First-principles data

[r²SCAN ΔSCF] B4 zinc(II) oxide, Sn–vacancy defect pair (Sn(Zn)–V(O)), charge +2, atom: Zn with 3 O at 1.90 to 1.92 Å, 2.2 Å from the defect (remark: such values missed their lab check, which had only other elements): change in zinc 2p binding energy from its perfect-crystal value = 1.44 eV, initial-state Zn 2p binding-energy shift with respect to the pristine crystal = 1.81 eV, final-state contribution to the Zn 2p core-level shift relative to the perfect crystal = -0.37 eV
[a mean-field microkinetic model on optB88-vdW//rev-vdW-DF2 (worse than guessing on published processes)] thermal ALD of NbSi2 on Si-terminated NbSi2(10-12) from Nb(CH3)3Cl2, then SiH4, doses: 10 Pa for 2 s then 100 Pa for 10 s, with 5 s purges (remark: this model missed its lab check; the model has no sink for the precursor's carbon, so any that stays limits growth; some by-products' volatility is assumed; saturation is unsure, as dense layers rebuild the surface; no growth of NbSi2, with solid SiC favoured; that may be false, as this functional puts deposition too far uphill; not yet steady): net growth per cycle of niobium at a deposition temperature of 300 °C = 0.00 atoms/nm², net growth per cycle of silicon at a deposition temperature of 300 °C = 0.00 atoms/nm², net growth per cycle of niobium at a deposition temperature of 400 °C = 0.00 atoms/nm², net growth per cycle of silicon at a deposition temperature of 400 °C = 0.00 atoms/nm²